When MnSc2HfS6 (R3) is calculated with r2SCAN meta-GGA, the rms displacement along one axis at 0 K (Mn) is 0.052 Å, the rms displacement along one axis at 0 K (Sc) is 0.047 Å, the rms displacement along one axis at 0 K (Hf) is 0.034 Å and the rms displacement along one axis at 0 K (S) is 0.052 Å.

We ran r2SCAN meta-GGA on ZnGaAlO4 (Imma) (remark: without LO-TO splitting) and found that its top optical phonon is 742 cm-1.

When scandium(III) selenide (#148) is calculated with r2SCAN meta-GGA, the strongest infrared line is 202 cm-1, the strongest infrared line's intensity is 1138 km/mol, the total infrared intensity is 3162 km/mol and the highest polar longitudinal frequency is 313 cm-1.

When electrons in the conduction band of SnCdLi2 (#216) is calculated with r²SCAN + spin-orbit coupling (remark: The undoped crystal's own electrons and holes change the coefficient by 10 μV/K or more up to 10²⁰ per cm³ at 300 K, up to 10²⁰ at 600 K and up to 10²¹ at 900 K, and the second set's often at heavier doping and lower temperature too. Those values, of which some even have their sign reversed, hang on the overlap, and on giving electrons and holes the same relaxation time. r2SCAN can close a real gap. HSE06 gives these bands no gap), the highest power factor over relaxation time (300 K) is 26 ×10¹⁰ W/(m K² s), the highest power factor over relaxation time (600 K) is 83 ×10¹⁰ W/(m K² s) and the highest power factor over relaxation time (900 K) is 140 ×10¹⁰ W/(m K² s).

We ran HSE06 + spin-orbit coupling on electrons in the conduction band of Ga4CdSb4S (#160) and found that its Seebeck coefficient at 900 K (doping 1e+18 per cm³) is -329 μV/K, its Seebeck coefficient at 900 K (doping 1e+19 per cm³) is -205 μV/K and its Seebeck coefficient at 900 K (doping 1e+20 per cm³) is -149 μV/K.

We ran r2SCAN meta-GGA on Ga2Zn2O5 (#160) (remark: signs depend on the cell's orientation) and found that its second-harmonic coefficient (d22) is -1.37 pm/V, its second-harmonic coefficient (d33) is -0.37 pm/V and its second-harmonic coefficient (d31) is -0.01 pm/V.

When SrFe2P4O14 (#2) is calculated with r²SCAN+U, the isochoric specific heat at 298 K is 0.619 J/(g K).

We ran r²SCAN+rVV10 on YLaBa3S6 (#167) and found that its rms displacement along one axis at 298 K (Ba) is 0.099 Å, its rms displacement along one axis at 298 K (La) is 0.089 Å, its rms displacement along one axis at 298 K (Y) is 0.084 Å and its rms displacement along one axis at 298 K (S) is 0.102 Å.